low-density a-InGaZnO₄ (ρ = 5.24 g/cm³), H atom (neighbours Zn at 1.62 Å (which has 3 O), Ga at 1.67 Å (3 O); nearest O at 2.49 and 2.74 Å) at an O vacancy holding one H (charge +1; as H on metal; the missing O was bonded to 1 Ga and 2 Zn; nearest metals Ga at 1.6 Å, Zn at 2.0 Å, Zn at 2.1 Å, Zn at 3.4 Å and Ga at 3.6 Å) by DFT-r2SCAN (remark: such values missed their lab check, which had only other elements; a learned potential made the glass) -> ²H quadrupole coupling constant C_Q 0.091 MHz, electric field gradient asymmetry parameter 0.27
reaction Ru(cyclo[C(CH2CH2)CHCHCHCH])(dmpd)* → Ru(dmpd)* + cyclo[C(CH2CH2)CHCHCHCH]* on Ru(10-11), dmpd: 2,4-dimethylpentadienyl by harmonic transition-state theory on optB88-vdW//rev-vdW-DF2 (remark: the same calculation in rev-vdW-DF2 missed its lab check on barriers) -> 200 °C forward rate constant, log10(k/s⁻¹) 10.3, 300 °C forward rate constant, log10(k/s⁻¹) 10.8, 400 °C forward rate constant, log10(k/s⁻¹) 11.1, log₁₀(k_−1/s⁻¹), reverse step, per site with θ = 1 for each reacting adsorbate, T = 300 °C 8.3
low-cristobalite SiO₂(101) with 4.9 single silanol groups per square nanometre, reaction O-Ru(C5H5)* + HCOOH → O-Ru(O2CH)* + CpH (co-reactant's ligand exchange; following O-H* + RuCp2 → O-Ru(C5H5)* + CpH; the grafted Ru is bonded to one O and one OH of the surface), 1.63 nm² surface cell by ωB97M-V//r²SCAN+rVV10 (remark: not checked against measurements; other bonds change too) -> energy of the separated products relative to the separated reactants 1.64 eV
monoclinic HfO₂, silver at an interstitial site, charge +1, atom: Ag with 6 O at 2.13 to 2.64 Å and 3 Hf at 2.57 to 2.84 Å, part of the defect by HSE06 ΔSCF on r²SCAN geometries (remark: such values missed their lab check, which had only other elements) -> Ag 3d core-level binding energy shift relative to substitutional Ag on the Hf site in charge state -3 3.60 eV